Task: estimate the DFT (r2SCAN) result for tetragonal AuNbTi (P4/nmm, #129) (uniaxial [100] strain of +2.4%, laterally clamped) (remark: without LO-TO splitting).
Answer: highest Γ-point phonon frequency 236 cm-1

Q: What does AM05 give for monoclinic YCO (C2/m, #12)?
A: The mean atomic volume is 14 Å^3/atom.